Computed values

Crystal & Case & Theory & Remark & Result \\
\hline
bare Rh(111) surface & band of the C-C stretch of CH3 bonded to C (one mode per cell) at the reacting site before the step Et* + H* → C2H6 (earlier: C2H6 dissociates at a bond to H), A_cell = 1.0 nm² & PBEsol & not checked against measurements & infrared intensity (per cell, field normal to the surface) 0.2 km/mol \\
amorphous Ga-Zn oxide (Ga:Zn = 5:1) & Ga atom (neighbours O at 1.83, 1.86 and 2.02 Å; H at 1.95 Å; nearest metal Ga at 2.59 Å; 1.85 Å from the defect) with the most spin in its sphere at an O vacancy holding one H (charge 0; as H on metal; the missing O was bonded to 3 Ga; nearest metals Ga at 1.8 Å, Ga at 1.9 Å, Ga at 2.5 Å, Ga at 3.0 Å and Zn at 3.0 Å) & r²SCAN & not checked against measurements; a learned potential made the glass; this method's Ga and In couplings were 30 to 70% too small in two measured radicals; the isotropic part lacks core polarization; this form is never the stable one in HSE06 & isotropic ⁶⁹Ga hyperfine coupling 1486 MHz; principal ⁶⁹Ga hyperfine value (smallest in size) 1416 MHz; principal ⁶⁹Ga hyperfine value (middle in size) 1425 MHz; principal ⁶⁹Ga hyperfine value (largest in size) 1617 MHz \\
the reaction H2* → 2 H* on Ru(10-15) precovered with 2.4 Me-amd per nm² & 1.69 nm² cell, Me-amd: N,N'-dimethylacetamidinate & optB88-vdW//rev-vdW-DF2 & not checked against measurements; an adsorbed state may be short-lived; it may split as it lands & reaction energy (each species adsorbed separately) -0.70 eV \\
a bilayer of HfSSe (S-Hf-Se from the bottom) on SnS2 in AbC AbC stacking & sites lettered from the bottom, anions in capitals, strained to a common lattice & rev-vdW-DF2 & not checked against measurements & electrostatic potential step (vacuum above minus below) 64.9 mV; interlayer shear mode of rigid layers 17.5 cm-1; interlayer breathing mode of rigid layers 32.1 cm-1 \\
clean GaP(110) & reaction Te(C2H5)2(g) → TeC2H5* + C2H5* (dissociative adsorption; TeC2H5 goes to the Ga atom and C2H5 to the P atom) at two bonded surface atoms (bare Ga and bare P), 1.25 nm² cell & r²SCAN+rVV10 & not checked against measurements & adsorption energy before reaction (negative if bound) -1.50 eV; reaction energy (from the separated reactants to the product) -1.93 eV \\
a shorted capacitor of tetragonal (P4mm) BaTiO3 (001) on SrO-ended SrRuO3(001) and under Ag(001) & 17 cation planes thick, ending in TiO2, cubic perovskite SrRuO3 and fcc Ag strained to fit the film, abrupt single-domain model & r²SCAN+rVV10 & not checked against measurements & lower principal strain of the bottom electrode to fit the film (positive if tensile) 1.2 %; higher principal strain of the bottom electrode to fit the film (positive if tensile) 1.2 %; lower principal strain of the top electrode to fit the film (positive if tensile) -2.9 %; higher principal strain of the top electrode to fit the film (positive if tensile) -2.9 % \\
bare Mo(110) surface & gain peak (mostly the twist of CH2 bonded to two Mo and N) in the infrared difference spectrum (after less before, reacting groups only, field normal to the surface, 20 cm-1 line width) of the step NMe2* → MeN=CH2* + H* (earlier: NMe2 is adsorbed alone), A_cell = 1.1 nm² & r²SCAN+rVV10 & not checked against measurements; the product may have lower forms & infrared intensity gained (per cell, as that of one line of the same height) 3.1 km/mol \\
amorphous Ga2O3 & Ga atom (neighbours O at 1.88, 1.94, 1.96 and 2.11 Å; H at 1.59 Å; nearest metal Ga at 2.88 Å; 1.59 Å from the defect) at an O vacancy holding one H (charge -1; as H on metal; the missing O was bonded to 3 Ga; nearest metals Ga at 1.5 Å, Ga at 1.7 Å, Ga at 2.0 Å, Ga at 3.1 Å and Ga at 3.3 Å) & LAK ΔSCF on r²SCAN geometries & not checked against measurements; a learned potential made the glass; metals trap two of the electrons; without the cell's charged background, about 0.2 eV higher per unit of positive charge & core-level Ga 2p binding-energy shift (relative to its element's mean in the defect-free film) -0.29 eV \\